Simulation summary

Compound	Space group	Case	Theory	Remark	Result
CrB-type nickel monoboride	-	-	r2SCAN meta-GGA	not checked against measurements	share of the Fermi surface area (open sheets) 100 %
α-cristobalite SiO2(101) with 4.9 Q³ silanols/nm²	-	Hf atom (in C6H19BHfN3O2; bonded to 3 N and O, and to O of the surface) of the adsorbed product of the step B-O-H* + Hf(NMe2)4 → B-O-Hf(NMe2)3* + HNMe2 (earlier: BCl3 binds at O-H and loses Cl as HCl, then H2O replaces the grafted group's Cl with OH, releasing HCl (twice)), at a coverage of 0.61/nm²	HSE06 ΔSCF on r2SCAN+rVV10 geometries	not checked against measurements; the product may have lower forms; less sure for a transition metal in a compound	core-level Hf 4f7/2 binding-energy shift (relative to Hf bonded to 4 N in gaseous Hf(NMe2)4) 0.68 eV
hydrogen-covered Si(001) with a (2×1) reconstruction	-	reaction GeH3(g) + H* → GeH4(g) (abstraction by a radical) at a surface Si atom, 2.36 nm² supercell	transition-state theory on HSE06-D3(BJ)//r2SCAN+rVV10 with a ωB97M-V cluster correction	r2SCAN+rVV10 missed its lab check on barriers; a barrierless path may exist	log10 of the rate of crossing the barrier in s⁻¹ (from the gas at 1 Torr, per free site, 400 °C) 3.9; log10 of the rate of crossing the barrier in s⁻¹ (from the gas at 1 Torr, per free site, 600 °C) 3.9; log10 of the rate of crossing the barrier in s⁻¹ (from the gas at 1 Torr, per free site, 800 °C) 3.9; log10 of the rate of crossing the barrier in s⁻¹ (from the gas at 1 Torr, per free site, 1000 °C) 4.0; log10 of the rate constant of crossing the barrier in s⁻¹ (from the adsorbed state, 400 °C) 11.3; log10 of the rate constant of crossing the barrier in s⁻¹ (from the adsorbed state, 600 °C) 11.7
amorphous-phase InGaZnO4	-	Ga atom (bonded to 5 O; 3.51 Å from the defect) at an O vacancy holding two H (charge 0; as two H on metals; the missing O was bonded to 3 In and 1 Zn; nearest metals In at 2.1 Å, In at 2.3 Å, Zn at 2.3 Å, In at 2.4 Å and Zn at 2.9 Å)	LAK on r2SCAN geometries	such values missed their lab check; a learned potential made the glass; includes a lasting rearrangement of the glass	quadrupole coupling C_Q of ⁷¹Ga -19.3 MHz
hydrogen-terminated Si0.5Ge0.5(100) (2×1 reconstruction, one hydrogen atom at each end of every dimer)	-	band of the Ge-H stretch of GeH bonded to three Si (mixed with the Ge-H stretch of GeH bonded to Ge and two Si; one mode per cell), cell area 1.2 nm²	r2SCAN+rVV10	one random arrangement of the alloy	harmonic wavenumber 2067 cm-1; anharmonic wavenumber (Morse estimate) 1985 cm-1; harmonic wavenumber with D in place of H 1472 cm-1
titanium monosilicide	Pnma	off-stoichiometric, +0.2 at.% Ti	r2SCAN + transition-state theory with r2SCAN vibrations	this method missed its lab check on diffusion in compounds; leaves out a mechanism that could be faster; a lower path may exist	Arrhenius activation energy at 300 °C of the net-transport (not tracer) diffusivity of whole formula units (along a) 3.60 eV; log10 of the net-transport (not tracer) diffusivity of whole formula units in cm²/s at 100 °C (along a) -50.7; log10 of the net-transport (not tracer) diffusivity of whole formula units in cm²/s at 300 °C (along a) -33.6; log10 of the net-transport (not tracer) diffusivity of whole formula units in cm²/s at 400 °C (along a) -28.9; prefactor of the net-transport (not tracer) diffusivity of whole formula units (along a) 0.01 cm²/s; activation volume of the net-transport (not tracer) diffusivity of whole formula units (along a) 0.99 atomic volumes
adsorbed BC on Al-terminated Al3Ti(110)	-	-	optB88-vdW//rev-vdW-DF2	the same calculation in rev-vdW-DF2 missed its lab check	formation energy (against BH3(g), CH4(g) and H2(g)) 0.77 eV
one NH3 molecule on free-standing nanoporous graphene (one C6 ring removed, 6 pore-edge C atoms replaced by O)	-	-	HSE06-D3(BJ) on r2SCAN+rVV10 geometries	r2SCAN+rVV10 missed its lab check on the few such cases measured	adsorption energy (in its physisorption well, negative if bound) -0.204 eV
adsorbed CH3NC(CH3)NCH2 on Ni/Si-terminated NiSi(111)	-	-	optB88-vdW//rev-vdW-DF2	the same calculation in rev-vdW-DF2 missed its lab check	adsorption energy (negative if bound) -3.28 eV; formation energy (against CH4(g), NH3(g) and H2(g)) 2.75 eV
Al12W	Im-3	r²SCAN geometry	r2SCAN + Boltzmann transport with a constant mean free path	this method missed its lab check	ordinary weak-field Hall coefficient at 295 K (negative if electron-like) -5.92 ×10⁻¹⁰ m³/C
aqueous GeH(SiH3)F-SiH3 + OH⁻ reaction (Ge–Si cleavage, SiGe cluster model)	-	1 M etchant, 3 more waters treated explicitly, associative channel	LC-ωPBE-D3(BJ)/SMD//B3LYP-D4	this method missed its lab check; no saddle was found, so a constrained structure stands in for it	Gibbs energy of the second transition state relative to the separated reactants (Ge-O forms and Ge-Si breaks, 25 °C) 165.7 kJ/mol
CHCCHCHC adsorbed on the Ni(111) surface	-	-	RPBE//rev-vdW-DF2	the same calculation in rev-vdW-DF2 missed its lab check	formation energy (against CH4(g) and H2(g)) 7.14 eV